Calculated properties

compound, case, theory, remark, net Mo growth per cycle at 100 °C [atoms/nm²], net Si growth per cycle at 100 °C [atoms/nm²]
Mo(N(CH3)2)4/SiH4/H2 thermal ALD of Mo5Si3 on Si-terminated Mo5Si3(110), "doses: 10 Pa for 2 s then 100 Pa for 10 s then 100 Pa for 10 s, with 5 s purges", a mean-field microkinetic model on rev-vdW-DF2 (worse than guessing on published processes), "this model missed its lab check; growth from the precursor alone may be false; the model has no sink for the precursor's carbon, so any that stays limits growth; no growth of Mo5Si3, with solid Si3N4 favoured; that may be false, as this functional puts deposition too far uphill", 0.00, 0.00
"thermal ALD of MoSi2 on Si-terminated hexagonal MoSi2(10-11) from Mo((CH3)3CN)2(N(CH3)2)2, then SiH3Cl", "doses: 10 Pa for 2 s then 100 Pa for 10 s, with 5 s purges", a mean-field microkinetic model on optB88-vdW//rev-vdW-DF2 (worse than guessing on published processes), "this model missed its lab check; growth from the precursor alone may be false; the model has no sink for the precursor's carbon, so any that stays limits growth; some by-products' volatility is assumed; saturation is unsure, as dense layers rebuild the surface; no growth of MoSi2, with solid Si3N4 favoured; that may be false, as this functional puts deposition too far uphill", 0.00, 0.00